Computed values

* C5H4AgF3N2O3S (space group C2/c): r2SCAN+rVV10 mean atoms-in-molecules (AIM) charge on Ag 0.68 e, mean atoms-in-molecules (AIM) charge on C 0.58 e, mean atoms-in-molecules (AIM) charge on O -1.39 e, mean atoms-in-molecules (AIM) charge on N -0.72 e, mean atoms-in-molecules (AIM) charge on H 0.14 e, mean atoms-in-molecules (AIM) charge on S 3.49 e
* CrKP<sub>2</sub>SeS<sub>6</sub> (space group C2, no. 5): r2SCAN+rVV10 mean atoms-in-molecules (AIM) charge on K 0.87 e, mean atoms-in-molecules (AIM) charge on Cr 1.42 e, mean atoms-in-molecules (AIM) charge on P 1.45 e, mean atoms-in-molecules (AIM) charge on Se -0.29 e, mean atoms-in-molecules (AIM) charge on S -0.81 e
* C<sub>15</sub>H<sub>12</sub>ClN<sub>3</sub>O<sub>5</sub> (space group P2<sub>1</sub>, no. 4): r2SCAN+rVV10 mean atoms-in-molecules (AIM) charge on C 0.30 e, mean atoms-in-molecules (AIM) charge on H 0.17 e, mean atoms-in-molecules (AIM) charge on O -0.94 e, mean atoms-in-molecules (AIM) charge on N -0.50 e, mean atoms-in-molecules (AIM) charge on Cl -0.25 e
* Rh<sub>4</sub>NiLa<sub>2</sub>Ge<sub>3</sub> (space group P-4m2, no. 115): r2SCAN mean atoms-in-molecules (AIM) charge on La 1.60 e, mean atoms-in-molecules (AIM) charge on Ni -0.07 e, mean atoms-in-molecules (AIM) charge on Rh -0.78 e, mean atoms-in-molecules (AIM) charge on Ge -0.01 e
* Ta3Nb (space group P4/mmm): r2SCAN mean atoms-in-molecules (AIM) charge on Ta -0.05 e, mean atoms-in-molecules (AIM) charge on Nb 0.16 e
* Zn<sub>5</sub>ScLa<sub>6</sub> (space group Cmmm, no. 65): r2SCAN mean atoms-in-molecules (AIM) charge on La 0.97 e, mean atoms-in-molecules (AIM) charge on Sc 0.47 e, mean atoms-in-molecules (AIM) charge on Zn -1.26 e
* AlTa<sub>4</sub>B<sub>10</sub> (space group P6/mmm, no. 191): r2SCAN mean atoms-in-molecules (AIM) charge on Ta 1.50 e, mean atoms-in-molecules (AIM) charge on Al 2.34 e, mean atoms-in-molecules (AIM) charge on B -0.83 e
* Pd<sub>4</sub>Ca (space group I4/m, no. 87): r2SCAN mean atoms-in-molecules (AIM) charge on Ca 1.33 e, mean atoms-in-molecules (AIM) charge on Pd -0.33 e
* TiMnFeSb (space group F-43m): r2SCAN mean atoms-in-molecules (AIM) charge on Ti 1.09 e, mean atoms-in-molecules (AIM) charge on Mn -0.02 e, mean atoms-in-molecules (AIM) charge on Fe -0.26 e, mean atoms-in-molecules (AIM) charge on Sb -0.81 e
* AgLaSeS (space group R-3m, no. 166): r2SCAN+rVV10 mean atoms-in-molecules (AIM) charge on Ag 0.30 e, mean atoms-in-molecules (AIM) charge on La 1.89 e, mean atoms-in-molecules (AIM) charge on Se -0.96 e, mean atoms-in-molecules (AIM) charge on S -1.23 e
* HfU<sub>2</sub>Rb<sub>2</sub>Te<sub>6</sub> (space group C2/m, no. 12): r2SCAN+rVV10 mean atoms-in-molecules (AIM) charge on Rb 0.79 e, mean atoms-in-molecules (AIM) charge on U 1.70 e, mean atoms-in-molecules (AIM) charge on Hf 1.86 e, mean atoms-in-molecules (AIM) charge on Te -1.14 e
* C<sub>32</sub>H<sub>34</sub>N<sub>2</sub>O<sub>2</sub>S<sub>2</sub> (space group P-1, no. 2): r2SCAN+rVV10 mean atoms-in-molecules (AIM) charge on C 0.12 e, mean atoms-in-molecules (AIM) charge on H 0.02 e, mean atoms-in-molecules (AIM) charge on O -1.22 e, mean atoms-in-molecules (AIM) charge on N -1.31 e, mean atoms-in-molecules (AIM) charge on S 0.33 e
* ULiI<sub>6</sub> (space group P-31m, no. 162): r2SCAN+rVV10 mean atoms-in-molecules (AIM) charge on Li 0.90 e, mean atoms-in-molecules (AIM) charge on U 1.96 e, mean atoms-in-molecules (AIM) charge on I -0.48 e
* ScZrS2 (space group R3m): r2SCAN mean atoms-in-molecules (AIM) charge on Sc 1.59 e, mean atoms-in-molecules (AIM) charge on Zr 1.47 e, mean atoms-in-molecules (AIM) charge on S -1.53 e
* EuBaPBr (space group R3m, no. 160): r2SCAN+rVV10 mean atoms-in-molecules (AIM) charge on Ba 1.33 e, mean atoms-in-molecules (AIM) charge on Eu 1.42 e, mean atoms-in-molecules (AIM) charge on P -1.89 e, mean atoms-in-molecules (AIM) charge on Br -0.86 e
* KMnPaSe4 (space group P21/m): r2SCAN+rVV10 mean atoms-in-molecules (AIM) charge on K 0.84 e, mean atoms-in-molecules (AIM) charge on Mn 1.04 e, mean atoms-in-molecules (AIM) charge on Pa 2.15 e, mean atoms-in-molecules (AIM) charge on Se -1.01 e
* PdSrSb (space group P-6m2, no. 187): r2SCAN+rVV10 mean atoms-in-molecules (AIM) charge on Sr 1.44 e, mean atoms-in-molecules (AIM) charge on Pd -0.82 e, mean atoms-in-molecules (AIM) charge on Sb -0.62 e
* hexagonal C9H14AgN5S3 (space group P63/m, #176): r2SCAN+rVV10 mean atoms-in-molecules (AIM) charge on Ag 0.50 e, mean atoms-in-molecules (AIM) charge on C 0.35 e, mean atoms-in-molecules (AIM) charge on N -1.25 e, mean atoms-in-molecules (AIM) charge on H 0.16 e, mean atoms-in-molecules (AIM) charge on S 0.14 e
* IrNi<sub>4</sub>Ti (space group F-43m, no. 216): r2SCAN mean atoms-in-molecules (AIM) charge on Ti 1.60 e, mean atoms-in-molecules (AIM) charge on Ni -0.18 e, mean atoms-in-molecules (AIM) charge on Ir -0.89 e
* Zr6Pt7Al16 (space group Fm-3m): r2SCAN mean atoms-in-molecules (AIM) charge on Zr 1.19 e, mean atoms-in-molecules (AIM) charge on Pt -4.54 e, mean atoms-in-molecules (AIM) charge on Al 1.54 e
* Ni<sub>3</sub>CoY<sub>2</sub>As<sub>4</sub> (space group P-4m2, no. 115): r2SCAN mean atoms-in-molecules (AIM) charge on Y 1.76 e, mean atoms-in-molecules (AIM) charge on Co -0.02 e, mean atoms-in-molecules (AIM) charge on Ni -0.24 e, mean atoms-in-molecules (AIM) charge on As -0.69 e
* Cu<sub>4</sub>PtSi (space group C2/m, no. 12): r2SCAN mean atoms-in-molecules (AIM) charge on Pt -0.92 e, mean atoms-in-molecules (AIM) charge on Cu 0.12 e, mean atoms-in-molecules (AIM) charge on Si 0.44 e
* monoclinic MnO4W (space group P2_1/c): r2SCAN+U mean atoms-in-molecules (AIM) charge on Mn 1.62 e, mean atoms-in-molecules (AIM) charge on W 3.22 e, mean atoms-in-molecules (AIM) charge on O -1.21 e
* Ag<sub>8</sub>BaSe<sub>6</sub> (space group R-3, no. 148): r2SCAN+rVV10 mean atoms-in-molecules (AIM) charge on Ag 0.26 e, mean atoms-in-molecules (AIM) charge on Ba 1.44 e, mean atoms-in-molecules (AIM) charge on Se -0.59 e
* Mn<sub>2</sub>CrTi (space group P4/mmm, no. 123): r2SCAN mean atoms-in-molecules (AIM) charge on Ti 1.02 e, mean atoms-in-molecules (AIM) charge on Cr 0.16 e, mean atoms-in-molecules (AIM) charge on Mn -0.59 e
* In<sub>4</sub>MgS<sub>7</sub> (space group P-3m1, no. 164): r2SCAN+rVV10 mean atoms-in-molecules (AIM) charge on Mg 1.70 e, mean atoms-in-molecules (AIM) charge on In 1.42 e, mean atoms-in-molecules (AIM) charge on S -1.05 e
* Y6BiSe4 (space group Cmcm): r2SCAN+rVV10 mean atoms-in-molecules (AIM) charge on Y 1.47 e, mean atoms-in-molecules (AIM) charge on Bi -2.15 e, mean atoms-in-molecules (AIM) charge on Se -1.67 e
* In<sub>3</sub>YLa<sub>2</sub> (space group P4/mmm, no. 123): r2SCAN mean atoms-in-molecules (AIM) charge on La 1.17 e, mean atoms-in-molecules (AIM) charge on Y 1.44 e, mean atoms-in-molecules (AIM) charge on In -1.26 e
* RhBaGe<sub>3</sub> (space group I4mm, no. 107): r2SCAN mean atoms-in-molecules (AIM) charge on Ba 1.23 e, mean atoms-in-molecules (AIM) charge on Rh -0.76 e, mean atoms-in-molecules (AIM) charge on Ge -0.16 e
* CuZr<sub>3</sub> (space group P4/mmm, no. 123): r2SCAN mean atoms-in-molecules (AIM) charge on Zr 0.42 e, mean atoms-in-molecules (AIM) charge on Cu -1.26 e
* PbCu2(SeO3)2Br2 (space group Cmcm): r2SCAN+U mean atoms-in-molecules (AIM) charge on Pb 1.37 e, mean atoms-in-molecules (AIM) charge on Cu 1.26 e, mean atoms-in-molecules (AIM) charge on Se 2.07 e, mean atoms-in-molecules (AIM) charge on Br -0.65 e, mean atoms-in-molecules (AIM) charge on O -1.12 e
* In<sub>4</sub>Rh<sub>2</sub>Y<sub>3</sub> (space group P-6, no. 174): r2SCAN mean atoms-in-molecules (AIM) charge on Y 1.62 e, mean atoms-in-molecules (AIM) charge on Rh -1.55 e, mean atoms-in-molecules (AIM) charge on In -0.44 e